Computed values

formula & system & functional & remark & result \\
\hline
amorphous multicomponent oxide with In, Ga and Zn cations in a mole ratio of 1:3:2 & Ga atom (bonded to 4 O; 2.99 Å from the defect) at interstitial H (charge -1; as a hydroxyl; nearest metals Zn at 2.6 Å, Zn at 2.7 Å, Ga at 2.7 Å, In at 2.8 Å and Ga at 2.9 Å) & HSE06 on r2SCAN geometries & such values missed their lab check; a learned potential made the glass; metals trap two of the electrons, and in HSE06 such forms are almost never as stable as charge +1 & quadrupole coupling C_Q of ⁷¹Ga 14.3 MHz \\
amorphous indium gallium oxide with an atomic In:Ga ratio of 1:2 & Ga atom (bonded to 4 O at 1.81 to 1.88 Å), pristine, quenched model 3 & r2SCAN & such values missed their lab check; a learned potential made the glass & quadrupole coupling C_Q of ⁷¹Ga 11.3 MHz; field-gradient asymmetry η 0.33 \\